DFT results

| Crystal | Case | Functional | Remark | Thermodynamic charge-state transition energy (+1/-1) measured from the valence band top of amorphous HfO$_{2}$ [eV] |
|---|---|---|---|---|
| an O vacancy with added H near the interface of amorphous HfO2 on amorphous SiO2 (model 2) | 0.3 Å into the amorphous HfO2 from interface 1 | HSE06 | one site in one model; this method missed its lab check | 4.36 |